Q: What does r2SCAN give for the (100) CsCo2P2 surface (I4/mmm, tetragonal) (7.3 Å film)?
A: The average nearest-neighbour interatomic distance is 2.439 angstrom, the geometric slab thickness excluding atomic radii is 5.889 angstrom and the minimum interatomic distance is 2.115 angstrom.

Task: estimate the PBEsol result for the Al_V defect in Sr3V2O8 (R-3m, rhombohedral) (12.5% Al) (remark: doubtful: the cell's symmetry or starting geometry may have kept it from a lower structure).
Answer: maximum atom-resolved spin moment 0.468 Bohr magnetons

Task: estimate the HSE06 result for the neutral V_Ta defect (next to 4 Au, 4 Nb and 6 Ta) in Ta3Nb2Au (P4/mmm, tetragonal) (24-atom cell, from the pure elements) (remark: doubtful: it includes the strain energy of another functional's geometry).
Answer: E_f 2.31 eV

Task: estimate the PBE0 result for Cs3Rb2CuBi2 (R-3m, rhombohedral).
Answer: calculated band gap Eg 1.57 eV